First-principles data

| Crystal | Space group | Functional | Remark | Top optical phonon [cm⁻¹] |
|---|---|---|---|---|
| InOCl | Pmmn | r2SCAN+rVV10 | without LO-TO splitting | 641 |